DFT results

| Compound | Space group | System | Functional | Remark | Result |
|---|---|---|---|---|---|
| Co2NiIr2Al5 | Cm, monoclinic | - | DFT (r2SCAN) | - | mean distance from Ni to its 8 nearest neighbours 2.525 Å; mean distance from Ir to its 8 nearest neighbours 2.543 Å |
| Sr2NiCu | R3m, rhombohedral | - | HISS | - | computed band gap 0.00 eV |
| CrMo2CN2(11-20) surface | P-6m2, hexagonal | 4.2-Å-thick slab | hybrid DFT (HSE06) | - | computed band gap 0.00 eV |
| Mg2ZnAl3Sb3Te3 | Cm, monoclinic | - | WC | - | hole mass (harmonic mean over directions) 0.199 m_e; energy of mixing from ZnAlSbTe and MgAlSbTe in the R3m structure 1.166 meV/atom |
| Sr2Pd4ZnSi3 | P-4m2 | - | vdW-DF3-opt2 | doubtful: it includes the strain energy of another functional's geometry | energy of formation -0.72 eV/atom |
| MnBiSe2Br(001) surface | Pnma, orthorhombic | 12.7-Å-thick slab | r2SCAN+rVV10 | not the ground state; doubtful: it includes the strain energy of another functional's geometry | surface energy 0.47 J/m2 |
| Ba3La4O9 | R3, rhombohedral | - | DSH | - | computed band gap 5.59 eV |
| YCo2Ge2 | I4/mmm | - | DFT (r2SCAN) | - | energy of formation -0.56 eV/atom |
| RuTlTeO6 | P312, trigonal | - | HISS | - | net moment 0.12 μB/atom |
| Rh2NiIn3(10-10) surface | P-3m1, trigonal | 11.6-Å-thick slab | DFT-PBEsol | - | surface energy 1.38 J/m2 |
| magnesium sulphide | I-43m, cubic | - | HSEsol | - | computed band gap 4.36 eV |
| Ca2Rh4GaSn3 | C222, orthorhombic | Pb_Sn (4-fold site), substituted fraction x = 1/9 | HISS | - | density of states within about 0.4 eV of the Fermi level 0.358 states/eV per atom |
| ordered Hf0.25Zr0.5Ti0.25Se2 | P3m1, trigonal | In_Zr (site 1 of 2), substituted fraction x = 1/8 | optB86b-vdW | - | computed gap between filled and empty levels 0.000 eV |
| CoAg | P-3m1, trigonal | - | hybrid DFT (HSE06) | doubtful: the run may have ended in a false, metastable or unconverged electronic or spin state | density of states within about 0.4 eV of the Fermi level 0.310 states/eV per atom; spin polarisation near the Fermi level -28.96 %; largest spin moment on one atom 2.215 μB |
| Li2YO6I | R-3, rhombohedral | - | DFT (LDA) | doubtful: it includes the strain energy of another functional's geometry | energy of formation -1.99 eV/atom |
| Rb2OsO4 | I-42m | (101) surface, 5.1 Å film | DFT (r2SCAN) | - | ionization energy 3.82 eV |